{"formula": "diamond(111), with one H on each top C atom", "case": "recoil ejection of CH from the surface, kick along the outward normal to the group CH as a whole, which has 3 C-C bonds to the surface and whose C lies 1.10 Å below the highest atom, 0.88 nm² cell at 0 K, one trajectory after a recoil of 15.74 eV", "xc": "r2SCAN molecular dynamics", "magnetic moment within the CH's atomic spheres (at 3.66 fs) [μB]": 0.00, "magnetic moment within the CH's atomic spheres (at 8.2 fs) [μB]": 0.00, "magnetic moment within the CH's atomic spheres (at 15.63 fs) [μB]": 1.04, "magnetic moment within the CH's atomic spheres (at 26.13 fs) [μB]": 1.07, "magnetic moment within the CH's atomic spheres (at 38.13 fs) [μB]": 0.69, "magnetic moment within the CH's atomic spheres (at 50.13 fs) [μB]": 0.68}